Simulation summary

r2SCAN molecular dynamics predicts that the recoil ejection of W from the surface of initially clean W(110) with 7.1 H atoms added per nm² (kick along the outward normal to the W atom, which has 10 W-W and 3 W-H bonds to the surface and lies 1.07 Å below the highest atom, 0.85 nm² cell at 0 K, one trajectory after a recoil of 11.34 eV) has a magnetic moment within the W's atomic spheres (at 16.19 fs) of 0.00 μB, a magnetic moment within the W's atomic spheres (at 31.59 fs) of 1.46 μB, a magnetic moment within the W's atomic spheres (at 49.19 fs) of 2.12 μB, a magnetic moment within the W's atomic spheres (at 71.19 fs) of 2.74 μB, a magnetic moment within the W's atomic spheres (at 95.39 fs) of 3.79 μB and a magnetic moment within the W's atomic spheres (at 127.33 fs) of 4.15 μB.